| Compound | Symmetry | System | Functional | Formation energy per atom [eV/atom] | experimental value |
|---|---|---|---|---|---|
| Ac₂InPt₂ | C2/c | - | r2SCAN | -1.04 | - |
| C6H8O4Se2 | P-1 | - | r2SCAN+rVV10 | -0.43 | - |
| Cd₃O₅RbRh | R3m | NM calculation | r2SCAN | -1.13 | - |
| CoScTe | F-43m | - | r2SCAN+rVV10 | -0.79 | - |
| Ba₃H₄O₉Sn₂ | C2 | - | r2SCAN+rVV10 | -2.09 | - |
| Li₂Te | Pnma | - | r2SCAN | -1.15 | Li2Te (Fm-3m): formation enthalpy -85 kcal/mol (298 K) |
| LuO₃Sm | P2₁/m | - | PBE | -3.39 | - |
| Ba3SrF8 | I4/mmm | - | PBE0 | -4.07 | - |
| HgMn | Pnma | - | r2SCAN | 0.09 | HgMn (Pm-3m): formation enthalpy -1 kcal/mol |
| B₂Mn₅Si | I4/mcm | - | PBE | -0.40 | - |
| Ca₂P₄Rh₃Zn | P-4m2 | - | r2SCAN | -0.92 | - |
| Cl₈HgK₆ | Fm-3m | - | r2SCAN+rVV10 | -2.00 | - |
| Br₂OSe | Pmn2₁ | - | r2SCAN+D4 | -0.36 | Br2OSe (phase not stated): formation enthalpy -140 kJ/mol (298.15 K) |
| H₄Mg₂Ni | P2₁3 | - | r2SCAN+rVV10 | -0.28 | - |
| CaI₆Th₂ | P-3m1 | - | r2SCAN+rVV10 | -1.41 | - |
| Be₃KLi₂P₃ | P-31m | - | r2SCAN+rVV10 | -0.59 | - |
| Ir₃Sn₇ | Im-3m | - | PBE | -0.24 | - |
| Br₂Cl₄Cu | P-1 | - | PBE | -0.26 | - |
| ClF₈Sb | P-1 | - | r2SCAN+rVV10 | -1.81 | - |
| Ba₂Mg₂Sb₂Se | R-3m | - | PBE | -1.16 | - |
| Fe₃Ni₃S₃Se₅ | Cm | - | r2SCAN | -0.43 | - |
| tetragonal BMo₂ | I4/mcm | NM calculation | r2SCAN | -0.33 | BMo2 (tetragonal, I4/mcm): formation enthalpy -106.8 kJ/mol |
| AlInO₆Te | P4₂nm | - | r2SCAN | -1.92 | - |
| CuNiO₂ | C2 | - | r2SCAN+U | -0.99 | - |
| CNb₂S₂ | R-3m | - | r2SCAN+rVV10 | -1.02 | - |
| ThAu2Ge2 | I4/mmm | - | r2SCAN | -0.47 | - |
| CdFeI4 | I-4 | - | r2SCAN+rVV10 | -0.48 | - |
| F₃La | Pnma | - | r2SCAN | -4.50 | F3La (hexagonal, P-3c1): formation enthalpy -1731.8 kJ/mol (298 K) |
| H₃NTb₂ | Pn-3m | - | PBE | -0.79 | - |
| Br₄PdPt | P-1 | - | r2SCAN | -0.37 | - |
| As | R3m | - | r2SCAN+rVV10 | 0.10 | As (yellow): formation enthalpy 14.6 kJ/mol (298 K) |
| BeC₂Lu₂ | I4/mmm | - | r2SCAN | -0.46 | - |